First-principles data

MgPdF6 in R-3, rhombohedral, free holes by HSE06 + spin-orbit coupling (remark: The holes are so heavy that they may hop rather than move in bands, which the calculation assumes) → thermoelectric power at 900 K and a carrier density of 1e+18 cm⁻³ 872 uV/K, thermoelectric power at 900 K and a carrier density of 1e+19 cm⁻³ 673 uV/K, thermoelectric power at 900 K and a carrier density of 1e+20 cm⁻³ 475 uV/K, thermoelectric power at 900 K and a carrier density of 1e+21 cm⁻³ 276 uV/K
Y2MnSnO6 in R3, rhombohedral by r2SCAN+U → mean Y on-site force constant 230 N/m, mean Mn on-site force constant 131 N/m, mean Sn on-site force constant 416 N/m, mean O on-site force constant 174 N/m
BaAg6O4 in Pnna, orthorhombic by r2SCAN → upper limit of the phonon spectrum 537 cm^-1, maximum ω_LO(Γ) 537 cm^-1, centroid of the phonon DOS 198 cm^-1, Debye temperature θ_D from the average phonon frequency 380 K, largest gap in the phonon spectrum 72 cm^-1, zero-point vibrational energy 36.8 meV atom⁻¹
CuAl2O4 in I41/amd, tetragonal by r2SCAN → E_f -2.52 eV per atom [expt.: CuAl2O4 (Fd-3m): formation enthalpy -1823 kJ/mol (298 K)]
ZnGaON in Pmc21, orthorhombic by r2SCAN → maximum longitudinal piezoelectric stress coefficient 1.10 C/m², maximum longitudinal piezoelectric strain constant 5.8 pC/N, maximum shear piezoelectric response d_shear 8.4 pC/N, magnitude of the hydrostatic piezoelectric coefficient d_h 0.6 pC/N, longitudinal g_max 56.9 mV m/N, maximum k_t² 4.4 %
AgCu2TaS4 in P-42m, electrons by r2SCAN + spin-orbit coupling → thermoelectric power at 300 K and a carrier density of 1e+18 cm⁻³ -541 uV/K, thermoelectric power at 300 K and a carrier density of 1e+19 cm⁻³ -344 uV/K, thermoelectric power at 300 K and a carrier density of 1e+20 cm⁻³ -168 uV/K, thermoelectric power at 300 K and a carrier density of 1e+21 cm⁻³ -86 uV/K
Gd2Mo3O12 in C2/c, at 300 K by r2SCAN → third-order force as a percentage of the second-order force for classical thermal displacements 14, percentage contribution of four-phonon processes to the scattering of heat-carrying phonons 19, percent of lattice heat conduction due to interband phonon tunneling 53
Mo2Te3Se in P3m1 by HSE06 + spin-orbit coupling → ratio of electrical conductivity to relaxation time at 600 K without doping 0.00094 ×10¹⁸ per Ω m s, ratio of electrical conductivity to relaxation time at 900 K without doping 0.035 ×10¹⁸ per Ω m s
AgPt2S4 in P2/m, monoclinic, free holes by HSE06 + spin-orbit coupling → thermoelectric power at 300 K and a carrier density of 1e+18 cm⁻³ 488 uV/K, thermoelectric power at 300 K and a carrier density of 1e+19 cm⁻³ 292 uV/K, thermoelectric power at 300 K and a carrier density of 1e+20 cm⁻³ 117 uV/K, thermoelectric power at 300 K and a carrier density of 1e+21 cm⁻³ 39 uV/K
CaZnSn in P63mc, hexagonal, free holes by r2SCAN + spin-orbit coupling (remark: The undoped crystal's own electrons and holes change the coefficient by 10 μV/K or more up to 10²⁰ per cm³ at 300 K, up to 10²⁰ at 600 K and up to 10²⁰ at 900 K, and the second set's often at heavier doping and lower temperature too. Those values, of which some even have their sign reversed, hang on the overlap, and on giving electrons and holes the same relaxation time. r2SCAN can close a real gap) → maximum PF/τ at 300 K 1.7 ×10¹⁰ W/(m K² s), maximum PF/τ at 600 K 6.5 ×10¹⁰ W/(m K² s), maximum PF/τ at 900 K 12 ×10¹⁰ W/(m K² s)
MgCoGaO4 in P4122, tetragonal, temperature: 600 K by r2SCAN+U → κ_L 22 W/mK, κ_lat without phonon-isotope scattering 22 W/mK, lattice thermal conductivity κ_L for 100 nm grains 12 W/mK, lattice thermal diffusivity (D_lat) 5.5 mm²/s, isochoric volumetric heat capacity 3.89 MJ/(m³ K), mode-heat-capacity-weighted average anharmonic linewidth as a percentage of frequency 1.0
CaGa4O7 in C2/c, monoclinic by r2SCAN → upper limit of the phonon spectrum 834 cm^-1, maximum ω_LO(Γ) 834 cm^-1, centroid of the phonon DOS 375 cm^-1, Debye temperature θ_D from the average phonon frequency 719 K, largest gap in the phonon spectrum 89 cm^-1, zero-point vibrational energy 69.7 meV atom⁻¹